Simulation summary

Co6HfZr2Si6 (C2/m) (biaxial ε∥ = -0.8%, (001) plane) was studied in PBEsol, where its V/N equals 12.9 Å³ per atom.